Computed values

RPBE run on tetragonal HfN4Ti4 (I4/m) (remark: −3.04 eV on another face) finished: N adsorption energy (RPBE) = -2.49 eV
DFT-r2SCAN run on orthorhombic CuGaY (Pnma) finished: computed bandgap energy = 0.00 eV
r²SCAN+rVV10 run on orthorhombic Ba3Bi2Pd (Pnma) finished: density = 6.95 g/cm^3, energy relative to competing phases = 4 meV/atom, cohesive energy Ec = 3.75 eV per atom
DFT-r2SCAN run on rhombohedral CoFe6Si (R3m) finished: compression modulus = 180 GPa
r²SCAN+U run on Ba3FeSbO7 (Cmcm) finished: net magnetic moment μ = 0.00 μB per atom
DFT-r2SCAN run on rhombohedral Ag4RbSb2 (R-3m), treated as non-magnetic finished: V/N = 26.3 Å^3/atom
the study of doping limits (r²SCAN+rVV10, against HSE06's band edges) run on orthorhombic Ba3P4 (Fdd2) finished: EC − EF at the n-type doping limit = -0.56 eV, p-type doping limit above the VBM = -0.28 eV
r²SCAN+rVV10 run on (01-18) rhombohedral N2Y3 surface (R-3m) finished: surface formation energy = 1.26 J m⁻²